Calculated properties

| formula | system | method | remark | result |
|---|---|---|---|---|
| amorphous phase of In-Ga-Zn-O with 2:3:1 cation stoichiometry | O atom (bonded to 2 In and 1 Ga; 3.45 Å from the defect) at interstitial H (charge -1; as a hydroxyl; nearest metals Ga at 2.5 Å, In at 2.7 Å, In at 2.8 Å, In at 3.0 Å and Ga at 3.0 Å) | LAK on r2SCAN geometries | such values missed their lab check; a learned potential made the glass; it may ionize in a larger cell; metals trap two of the electrons, and in HSE06 such forms are almost never as stable as charge +1 | quadrupole coupling C_Q of ¹⁷O 5.05 MHz |
| freestanding HfO$_{2}$ membrane with (101) faces and 5 cation layers, derived from the tetragonal P42/nmc polymorph | 4 O removed from each face of the 45 Å² slab cell with 2 F added for each one, indexed using cell edges of 3.6, 3.6 and 5.2 Å | r2SCAN+rVV10 | the same calculation in HSE06 missed its lab check; it may have no barrier to the lower form; only metastable; the k-mesh can miss a band edge | ionisation energy (from the bulk band edge, mean of both faces) 8.28 eV |
| reaction Ru(CH$_{3}$NC(CH$_{3}$)NCH$_{2}$)* → Ru* + CH$_{3}$NC(CH$_{3}$)NCH$_{2}$* on Al/Ru-terminated RuAl(110) | - | r2SCAN+rVV10//rev-vdW-DF2 | the same calculation in rev-vdW-DF2 missed its lab check; the saddle has no imaginary mode on a rigid slab; the slab's lower magnetic state isn't used | activation barrier from the adsorbed reactant 0.83 eV |
| ZrO$_{2}$ + 6.25 at.% Y + 3.12 at.% W (cation basis), orthorhombic Pbca, antipolar | relaxed lattice parameters and positions (zero stress), one Zr$_{29}$Y$_{2}$WO$_{64}$ SQS, no configurational averaging | r²SCAN | not checked against measurements | shortest edge of the pseudocubic cell 5.058 Å; middle edge of the pseudocubic cell 5.110 Å; longest edge of the pseudocubic cell 5.276 Å |